triclinic ZnScGaSe3Te in P1
functional: r²SCAN
density ρ: 4.577 g/cm^3
mean distance to the closest neighbouring atom: 2.479 Å
length of lattice vector a: 5.908 Å
lattice constant b: 6.045 Å
c: 6.886 Å
mean Sc-site bond distance (CN = 4): 2.639 Å

cubic HfZrMo4 in F-43m
functional: r²SCAN
density ρ: 9.998 g/cm^3
mean distance to the closest neighbouring atom: 2.831 Å
length of lattice vector a: 7.572 Å
mean Mo-site bond distance (CN = 6): 2.677 Å